Computed values

AlLa4Te3 (P2/c) was studied in r2SCAN+rVV10, where its states at the Fermi level equals 0.39 per eV per atom.

VTa2Sr3O9 (P-3m1) was studied in r2SCAN+U, where its mean Bader basin volume (Sr) equals 16.4 Å³, its mean Bader basin volume (Ta) equals 8.9 Å³, its mean Bader basin volume (V) equals 8.6 Å³ and its mean Bader basin volume (O) equals 13.1 Å³.

Within HSE06, ZnBi2F11 (Ibam) is found to have a calculated band gap of 0.0 eV.

SrMgCuGe2 (I-4m2) was studied in r2SCAN, where its bulk modulus equals 63 GPa.

Ag6SrF8 (R-3) was studied in r2SCAN, where its bulk modulus equals 61 GPa.

Mg11Ba6F34 (P-1) was studied in r2SCAN, where its electron mass (at 17° from [1−11]) equals 0.50 m_e, its electron mass (at 14° from [10−1]) equals 0.52 m_e and its electron mass (at 14° from [011]) equals 0.55 m_e.

Within HSE06, C10H6ClNO (P21/c) is found to have a calculated band gap of 3.3 eV.

Within r2SCAN, vanadium dioxyfluoride (Cc) is found to have an electron density of states mass of 3.8 m_e, an effective density of conduction states at 300 K of 1.8e+20 per cm³, a distance to the next conduction band of 1.06 eV, a hole mass of 3.3 m_e, a hole density of states mass of 5.7 m_e and an effective density of valence states at 300 K of 3.4e+20 per cm³.